We ran DFT-r2SCAN on a Ga atom (bonded to 4 O; to 5 O without the defect; 2.28 Å from the defect) at an O vacancy (charge 0; the missing O was bonded to 2 Ga and 1 Zn; nearest metals Ga at 1.6 Å, Zn at 1.8 Å, Ga at 2.3 Å, Ga at 2.5 Å and Zn at 3.4 Å) in amorphous Ga-Zn oxide (Ga:Zn = 2:1) (remark: not checked against measurements; a learned potential made the glass; with the core hole its sign may differ) and found that its initial-state Ga 1s core-level binding energy shift relative to the Ga average in the defect-free film is 0.36 eV and its initial-state contribution to the Ga 1s binding energy shift, referenced to the same atom with no defect present is 0.45 eV.
We ran DFT-r2SCAN on a Ga atom (bonded to 4 O; 2.76 Å from the defect) at interstitial H (charge -1; as a hydroxyl; nearest metals Ga at 2.4 Å, Zn at 2.5 Å, Ga at 2.8 Å, In at 2.8 Å and Zn at 3.0 Å) in a-In–Ga–Zn–O with cation ratio In:Ga:Zn = 1:4:1 (remark: not checked against measurements; a learned potential made the glass; metals trap two of the electrons, and in HSE06 such forms are almost never as stable as charge +1; without the cell's charged background, about 0.2 eV higher per unit of positive charge; with the core hole its sign may differ) and found that its initial-state Ga 1s core-level binding energy shift relative to the Ga average in the defect-free film is -0.01 eV and its initial-state contribution to the Ga 1s binding energy shift, referenced to the same atom with no defect present is 0.05 eV.